## LaRbP2S6 (space group P2_1/c, No. 14)
r²SCAN+rVV10 results
electrons per atom (filled shells, Rb 4p): 6.0
band centre from the valence band top (filled shells, Rb 4p): -9.55 eV
electrons per atom (filled shells, La 5d): 1.7
electrons per atom (filled shells, La 4f): 0.2
band centre from the valence band top (filled shells, La 4f): -1.12 eV
electrons per atom (filled shells, P 3p): 2.9

## GaIrRhMn (space group F-43m, No. 216)
r2SCAN results
reflectance (450 nm): 50 %
reflectance (550 nm): 51 %
reflectance (633 nm): 49 %
reflectance (650 nm): 50 %

## Bi2InKFr2 (space group Ibam, No. 72)
r²SCAN+rVV10 results
volume: 45.1 Å³ per atom

## Cu3Ca2 (space group Cmce, No. 64)
r2SCAN results
elastic constant (C44): 23.7 GPa
elastic constant (C55): 37.8 GPa
elastic constant (C66): 22.8 GPa

## MnTlTeO6 (space group P312, No. 149)
HSE06 results
calculated band gap: 0.00 eV

## La2Ga3Ge2 (space group C2/m)
r2SCAN results
plasma frequency: 3.48 eV
rms Fermi velocity: 5.45 ×10⁵ m/s
resistivity times mean free path: 24.0 ×10⁻¹⁶ Ω m²
lowest plasma frequency: 2.80 eV
highest plasma frequency: 3.91 eV
resistivity times mean free path along best axis: 19.6 ×10⁻¹⁶ Ω m²

## Rb2LiNp2Se6 (space group C2/m)
r²SCAN+rVV10 results
formation energy: -1.46 eV per atom

## C8H8CuF6N4Sb (space group P-1, No. 2)
r²SCAN+rVV10 results
mean Bader basin volume (Cu): 14.4 Å³
mean Bader basin volume (Sb): 8.2 Å³
mean Bader basin volume (C): 10.0 Å³
mean Bader basin volume (N): 14.2 Å³
mean Bader basin volume (H): 5.7 Å³
mean Bader basin volume (F): 16.6 Å³